Simulation summary

Formula; Case; Theory; Remark; Distance from C to its nearest bonded O neighbour [Å]; d_max(C–O) [Å]; r(C_ads–O_surf) [Å]; r(C_ads–Zr_surf) [Å]; Vertical distance above the highest heavy atom of the adsorbate-free surface [Å]
hydroxylated monoclinic ZrO2(-111), with 4.5 bridging OH per nm²; C atom (bonded to 2 O, and to O and Zr of the surface) of intact adsorbed CO2, coverage 0.75 per nm²; r2SCAN+rVV10; a bond of the surface opens; 1.24; 1.27; 1.36; 2.66; 0.2